1. adsorbate-free Ru(0001), band of the C-C stretch of CH3 bonded to C (mixed with the skeletal bend at Ru bonded to C and 9 Ru; one mode per cell) at the reacting site before the step Et* + H* → C2H6 (earlier: C2H6 dissociates at a bond to H), computational cell 1.0 nm² in area: rev-vdW-DF2 mean length of the stretching bonds 1.540 Å
2. polar orthorhombic (Pca21) HfO2 with La on 3.12% of the cation sites, Al on 3.12% of the cation sites and compensating vacancies on 1.56% of the O sites, stress-free, one quasi-random Hf30LaAlO63 cell, uniform polarization reversal with oxygen crossing the cation planes, through Pbcm: LDA (remark: not checked against measurements) switching barrier 149.7 meV per formula unit, energy of the reversed state relative to the start, with the dopants left in place 2.7 meV per formula unit, spontaneous polarization (half the charge switched along c) 67.7 μC/cm²